When Pd4Ni2Si7Ge (Cm) is calculated with r2SCAN, the volume is 15.0 Å³/atom.
When a Si substitutional on Al (SiAl) (next to 3 Ir, 2 Ni and 3 Rh) in IrRhNiAl3 (P3m1) (1 in 18) is calculated with r2SCAN+SOC (remark: doubtful: it includes the strain energy of another functional's geometry), the substitution energy is 0.91 eV.
We ran r2SCAN on a W substitutional on Hf (WHf) in HfCo2Ga (P63/mmc) (25% W) and found that its density of states within about 0.4 eV of the Fermi level is 0.990 states/eV per atom.
When a neutral Ni monovacancy (VNi) (site 1 of 3) in RhNi3Ge4 (Pm) (32-atom cell, from the pure elements) is calculated with PBEsol, the defect formation energy is 1.47 eV.
When NaBi2NbO6(0 1 0) surface (P21/c) (12.1 Å film) is calculated with r2SCAN+D3(BJ)-ATM, the electron affinity is 3.01 eV.
When a (010)-oriented film of Y2ScRh3 (about 14 Å thick ({110} on the underlying cubic axes), with Pt for the outermost Rh) is calculated with HSE06 (remark: doubtful), the density of states within about 0.2 eV of the Fermi level is 0.374 states/eV per atom.
We ran r2SCAN on the (001) surface of YAgS2 (P-421m) (4.1 Å film) and found that its calculated band gap is 2.86 eV.
We ran HSE06 on ScTiIr(10-10) surface (P-62m) (15.0 Å film) and found that its density of states within about 0.2 eV of the Fermi level is 0.662 states/eV per atom.
We ran HISS on the (100) surface of ZrCuGa (Pnma) (9.7 Å film) and found that its density of states within about 0.2 eV of the Fermi level is 0.605 states/eV per atom.
We ran r2SCAN on As substituting for P in V3P (Pm-3n) (1 in 8) and found that its lattice constant a is 4.613 Å, its mean distance from the doped site to its 12 nearest neighbours is 2.610 Å and its change in volume per atom is 0.884 %.
We ran r2SCAN on a Fe substitutional on Ru (FeRu) in Ruddlesden–Popper bilayer strontium ruthenate (Ccce) (1 in 8) and found that its lattice constant a is 5.529 Å, its lattice constant b is 20.56 Å, its lattice constant c is 5.529 Å, its mean distance from the doped site to its 6 nearest neighbours is 1.991 Å and its change in volume per atom is -0.150 %.
When a neutral O monovacancy (VO) (next to 1 Se) in CaH4SeO6 (C2/c) (24-atom cell) is calculated with HSE06, the mean outward shift of the defect site's first shell of neighbours is -0.223 Å and the largest shift of a host atom is 0.354 Å.
We ran DD-r2SCANH+SOC on As substituting for N (next to 2 Al and 2 Ga) in InGaAl2N4 (Amm2) (1 in 32) and found that its calculated widest gap near the Fermi level is 3.155 eV and its calculated gap between filled and empty levels is 3.155 eV.
When Ru3CuAl8(0 1 0) surface (Immm) (8.3 Å film) is calculated with r2SCAN+SOC (remark: doubtful), the work function is 3.26 eV.
We ran r2SCAN on Mn3Ga4(0001) surface (R-3m) (19.5 Å film) and found that its density of states within about 0.2 eV of the Fermi level is 0.386 states/eV per atom, its spin polarisation near the Fermi level is -17.78 % and its largest spin moment on one atom is 3.302 μB.
We ran HSE06 on an O substitutional on F (OF) (5-fold site) in FrRbMnF5 (Pmmm) (1 in 20) and found that its calculated widest gap near the Fermi level is 3.293 eV, its calculated gap between filled and empty levels is 3.293 eV, its net spin moment of the cell is 1 μB and its largest spin moment on one atom is 3.466 μB.
When a neutral Cl monovacancy (VCl) in bis(hydrazine)manganese(II) chloride (C2/m) (45-atom cell) is calculated with RS-DDH, the calculated widest gap near the Fermi level is 3.166 eV, the calculated gap between filled and empty levels is 2.068 eV, the net spin moment of the cell is 14 μB and the largest spin moment on one atom is 4.591 μB.
We ran RPA@r2SCAN on Sn4TeSe3 (Pm-3m) and found that its energy of formation is -0.35 eV/atom.
When a neutral Au monovacancy (VAu) in Pt3Au2 (P-3m1) (35-atom cell, Au-rich) is calculated with OFR2 (remark: doubtful: it includes the strain energy of another functional's geometry), the defect formation energy is 0.69 eV.
When InAl2AsSb2(0 1 0) surface (Imm2) (19.4 Å film) is calculated with PET-OMat-S (machine-learned potential), the surface energy is 0.51 J/m2.
We ran r2SCAN+SOC on a neutral Zn-on-Pt antisite in Pt2Cu5Zn (Pbam) (32-atom cell, from the pure elements) (remark: doubtful: it includes the strain energy of another functional's geometry) and found that its defect formation energy is 0.68 eV.
When a Cd substitutional on Al (CdAl) in ytterbium dialuminide (Fd-3m) (1 in 16) is calculated with BEEF-vdW (remark: doubtful: it includes the strain energy of another functional's geometry), the substitution energy is 0.36 eV.
We ran rev-vdW-DF2 on a neutral C monovacancy (VC) (site 1 of 2) in ordered Sn0.5Ge6.5C (Cm) (48-atom cell, from the pure elements) (remark: doubtful: it includes the strain energy of another functional's geometry) and found that its defect formation energy is -2.71 eV.
When a neutral S vacancy (site 2 of 4) in HgZn4S4Se (Cm) (30-atom cell) is calculated with HSE06, the calculated widest gap near the Fermi level is 1.794 eV and the calculated gap between filled and empty levels is 1.794 eV.